net ALD reaction NbCl₅(g) + 13/4 SiH₄(g) → NbSi₂(s) + 13/2 H₂(g) + 5/4 SiCl₄(g) / rev-vdW-DF2 (remark: this method missed its lab check, putting depositions too far uphill) / ΔE_rxn (electronic) -2.45 eV / reaction free energy at 200 °C with each gas at 1 bar -4.17 eV / reaction free energy at 300 °C with each gas at 1 bar -4.49 eV / reaction free energy at 400 °C with each gas at 1 bar -4.82 eV
In₂O₃:Cl (Ia-3, 4.17% of O sites, [Cl] = 1.9×10²¹ cm⁻³), periodically doped with neutral impurities, r2SCAN cell parameters from before doping, excluding SOC / HSE06 on r²SCAN geometries (remark: not checked against measurements) / Fermi energy EF above the conduction-band minimum (CBM) 1.750 eV